We ran DFT-r2SCAN on CaY2ZrO6 in R3 and found that its rms displacement at 298 K (Ca, c) is 0.081 Å, its rms displacement at 298 K (Ca, perpendicular to c) is 0.074 Å, its rms displacement at 298 K (Y, c) is 0.072 Å, its rms displacement at 298 K (Y, perpendicular to c) is 0.066 Å, its rms displacement at 298 K (Zr, c) is 0.067 Å and its rms displacement at 298 K (Zr, perpendicular to c) is 0.061 Å. When conduction electrons in Bi3ScS6 in P21/m is calculated with r2SCAN with spin–orbit coupling (remark: The undoped crystal's own electrons and holes change the coefficient by 10 μV/K or more up to 10¹⁹ per cm³ at 900 K, and the second set's often at heavier doping and lower temperature too. Those values hang on the gap, and on giving electrons and holes the same relaxation time. r2SCAN usually makes a gap too narrow. HSE06 gives these bands a gap of 1.07 eV), the Seebeck coefficient at 600 K (doping 1e+18 per cm³) is -574 μV/K, the Seebeck coefficient at 600 K (doping 1e+19 per cm³) is -380 μV/K, the Seebeck coefficient at 600 K (doping 1e+20 per cm³) is -193 μV/K and the Seebeck coefficient at 600 K (doping 1e+21 per cm³) is -30 μV/K. We ran r2SCAN and r2SCAN+rVV10 on wurtz-kesterite Ag2CdSnS4 (remark: signs depend on the cell's orientation) and found that its ions' part of the Pockels coefficient (r11) is -2.10 pm/V, its ions' part of the Pockels coefficient (r21) is 1.43 pm/V, its ions' part of the Pockels coefficient (r62) is 1.08 pm/V, its ions' part of the Pockels coefficient (r31) is 1.39 pm/V, its ions' part of the Pockels coefficient (r53) is 1.02 pm/V and its ions' part of the Pockels coefficient (r23) is 0.13 pm/V. We ran r2SCAN with spin–orbit coupling on ordered Cd0.5Zn0.5Te in R3m and found that its undoped Seebeck coefficient with scattering by density of states (600 K) is -844 μV/K and its undoped Seebeck coefficient with scattering by density of states (900 K) is -570 μV/K. We ran DFT-r2SCAN on Gd2Ge2O7 in Fd-3m (at 300 K) and found that its frequency below which heat is carried in 100 nm grains (50%) is 92 cm-1 and its frequency below which heat is carried in 100 nm grains (90%) is 265 cm-1. We ran DFT-r2SCAN on defect chalcopyrite HgAl2Se4 in I-4 and found that its nearest neighbours (Al–Se) is 2.40 Å and its nearest neighbours (Hg–Se) is 2.68 Å. We ran DFT-r2SCAN on ZrRhAs in F-43m and found that its electron Frohlich coupling is 0.256, its electron polaron binding is 8.2 meV, its electron polaron mass is 0.41 m_e, its hole Frohlich coupling is 0.273, its hole polaron binding is 8.8 meV and its hole polaron mass is 0.52 m_e. When Cu11V6O26 in P-1 (at 300 K) is calculated with DFT-r2SCAN, the lattice thermal conductivity is 2.0 W/(m K), the isotopically pure lattice thermal conductivity is 2.0 W/(m K), the lattice thermal conductivity in 100 nm grains is 1.6 W/(m K), the lattice thermal diffusivity is 0.74 mm²/s, the isochoric heat capacity is 2.76 MJ/(m³ K) and the heat capacity weighted anharmonic linewidth percent of frequency is 3.5.